Computed values

According to PBEsol, the (110) face of CsCl-type AlY (10.1 Å thick film) has a density of states within about 0.2 eV of the Fermi level of 0.593 states/eV per atom.
At the PBEsol level, the (110) face of AuMg2Sn in P4/mmm (11.5 Å thick film) (remark: doubtful) shows a density of states within about 0.2 eV of the Fermi level of 0.413 states/eV per atom.
At the PBEsol level, the (101) face of AgAs2Sc in P4/nmm (10.7 Å thick film) shows a density of states within about 0.2 eV of the Fermi level of 0.425 states/eV per atom.
At the r2SCAN level, a (100) film of Ru4Ni3 (about 8 Å thick ({221} on the underlying cubic axes)) shows a density of states within about 0.2 eV of the Fermi level of 1.329 states/eV per atom.
According to LDA, the (110) surface of Mg4Au3Ga in P4/mmm (9.3 Å film) (remark: doubtful) has a density of states within about 0.2 eV of the Fermi level of 0.295 states/eV per atom.
According to PBEsol, the (0001) surface of Fe3Pt in P63/mmc (14.9 Å film) has a density of states within about 0.2 eV of the Fermi level of 1.195 states/eV per atom, a spin polarisation near the Fermi level of -42.92 % and a largest spin moment on one atom of 2.821 μB.
According to optPBE-vdW, the (001) face of Pd2Ta in I4/mmm (16.7 Å thick film) has a density of states within about 0.2 eV of the Fermi level of 0.658 states/eV per atom.
According to r2SCAN+rVV10, the (001) face of CrIr2 in Cmcm (8.5 Å thick film) has a density of states within about 0.2 eV of the Fermi level of 1.080 states/eV per atom.
At the mBEEF level, Ru3V2Zr in P4/mmm shows a density of states within about 0.2 eV of the Fermi level of 0.834 states/eV per atom.
According to HSE06, the (110) surface of Sc3In2Te6 in C2/m (5.9 Å film) has a density of states within about 0.2 eV of the Fermi level of 0.390 states/eV per atom.
At the r2SCAN+rVV10 level, the (100) face of Al4CoRu3 in I4/mmm (4.2 Å thick film) shows a density of states within about 0.2 eV of the Fermi level of 0.692 states/eV per atom, a spin polarisation near the Fermi level of -17.98 % and a largest spin moment on one atom of 1.710 μB.
According to HISS, a thin film exposing the (100) face of Pt4Rh4Ru (thickness t ≈ 8 Å (ordered-cell indices), Ni substitution at the outermost Pt sites) has a density of states within about 0.2 eV of the Fermi level of 0.700 states/eV per atom.